Simulation summary

| Formula | Symmetry | Case | Method | Remark | Result |
|---|---|---|---|---|---|
| Au3GaSb2 | I4/mmm | - | DFT-HSE06 | doubtful: it includes the strain energy of another functional's geometry | formation energy 0.0 eV per atom |
| BaMoN2 | P4/nmm | - | vdW-DF-cx | - | calculated band gap 0.0 eV |
| ordered Al0.25In0.75N | P-43m | - | DFT-r2SCAN | - | calculated band gap 0.8 eV |
| Nb2Ti | Cmmm | - | optB88-vdW | - | calculated band gap 0.0 eV |
| Ti2SbS | R3m | - | BLYP | - | electronic DOS in a window of about ±0.2 eV centered on the Fermi energy 0.695 states/eV per atom; Fermi-surface average of vF 3.587 10⁵ m/s |
| AlNi2Pt | I-4m2 | - | vdW-DF-C09 | - | electronic DOS in a window of about ±0.2 eV centered on the Fermi energy 1.245 states/eV per atom; Fermi-surface average of vF 2.074 10⁵ m/s; electron spin polarization in an energy window around EF -15.75 %; largest atomic spin magnetic moment 0.108 μ_B |
| Rb2TeF4Br2 | I4/mmm | - | DFT-PBEsol | doubtful | electron effective mass m* 0.53 m0 |
| ordered MoSSe0.5Te0.5 | Cm | -2% (100) biaxial strain | r2SCAN+D3(BJ) | without LO-TO splitting | top zone-centre optical mode 440 cm⁻¹ |
| La2MgCa | Pmm2 | - | r2SCAN+SOC | - | formation energy 0.0 eV per atom |
| MoZrS3Te | P3m1 | - | r2SCAN+D3(BJ) | doubtful: two programs disagree under rVV10 | electronic DOS in a window of about ±0.2 eV centered on the Fermi energy 0.344 states/eV per atom; largest atomic spin magnetic moment 0.326 μ_B |
| AgTl2AlF6 | Fm-3m | - | DFT-r2SCAN | - | calculated band gap 3.5 eV |
| BiSn6Au3Sb2 | C2/m | - | DFT-r2SCAN | - | electronic DOS in a window of about ±0.4 eV centered on the Fermi energy 0.440 states/eV per atom; highest Gamma-point phonon wavenumber of the calculated cell 122.4 cm⁻¹; enthalpy of mixing ΔH_mix from the R-3m end members AuSn2Sb and AuSn2Bi 0.835 meV/atom |
| ScGeIO6 | P312 | using the ScPbIO6 cell parameters | DFT (LDA) | - | calculated band gap 1.9 eV |
| Y6P3Te2S | C2/m | - | r2SCAN+rVV10 | - | electronic DOS in a window of about ±0.4 eV centered on the Fermi energy 0.329 states/eV per atom |
| NaGeSb | R3m | - | DFT (LDA) | - | formation energy -0.2 eV per atom |
| RhV | Cmmm | - | vdW-DF2 | - | calculated band gap 0.0 eV |
| IrNaCs2Cl6 | Fm-3m | -0.8% axial strain in the [110] direction | r2SCAN+D3(BJ) | - | atomic volume 27 Å^3/atom |
| BaSrTe2 | R-3m | -1.5% uniaxial strain along [11-20] | DFT-r2SCAN | - | static dielectric constant ε0 11 |
| AlAg2Y | P6_3/mmc | - | DFT-r2SCAN | - | electronic DOS in a window of about ±0.2 eV centered on the Fermi energy 0.521 states/eV per atom |
| CaNaP | F-43m | - | r2SCAN50 | - | calculated band gap 4.7 eV |
| Hf5S | C2/m | - | DFT-HSE06 | - | atomic volume 21 Å^3/atom |
| ordered LiMg0.5Cd0.5P | P-4m2 | - | DFT-PBEsol | - | softest optical mode frequency at q = 0 (negative if unstable) 109.0 cm⁻¹; mean phonon thermal conductivity κph at a temperature of 300 K 3.912 W/(m·K); basal-plane (⊥ c) lattice thermal conductivity at T = 300 K 4.187 W/(m·K); phonon thermal conductivity along the c-axis at 300 K 3.362 W/(m·K); κl,avg (300 K, no isotope scattering) 3.980 W/(m·K) |
| Sc3InAlN5 | I4mm | - | SCAN | - | formation energy -1.5 eV per atom |
| In2V2N | R-3m | - | MACE-MPA-0 (machine-learned potential) | - | atomic volume 15 Å^3/atom |
| FeNi7 | Fm-3m | on the lattice of FePd7 | r2SCAN+rVV10 | - | electronic DOS in a window of about ±0.2 eV centered on the Fermi energy 1.151 states/eV per atom; electron spin polarization in an energy window around EF -67.36 %; largest atomic spin magnetic moment 3.458 μ_B |
| ordered Mg0.5Zn3.5S3O | P3m1 | - | DFT (LDA) | - | atomic volume 17 Å^3/atom |
| zircon-type HfSiO4 | - | -1% axial strain in the [110] direction | DFT-r2SCAN | - | ⟨ε⊥⟩ 0.362 % |
| AlAuPd2 | P4/mmm | - | r2SCAN+SOC | - | atomic volume 15 Å^3/atom |
| ordered PbSe0.8Te0.2 | R-3m | +1% (0001) biaxial strain | DFT-r2SCAN | - | E_strain 1.343 meV/atom; avg. in-plane stress (+ = tension) 0.700 GPa |
| CuScY | I4mm | - | SevenNet-l3i5 (machine-learned potential) | without LO-TO splitting | top zone-centre optical mode 160 cm⁻¹ |
| AuIn2LaO6 | P-1 | - | DFT-r2SCAN | - | calculated density 7.941 g/cm3; average nearest-neighbor distance ⟨dNN⟩ 2.084 Å; unit-cell edge length a 3.889 Å; b-axis length 5.698 Å; lattice parameter c 6.673 Å; ⟨d⟩ from the La site to its 6 NNs 2.484 Å |
| CuRuCaSi2 | I-4m2 | - | SCAN | - | formation energy -0.5 eV per atom |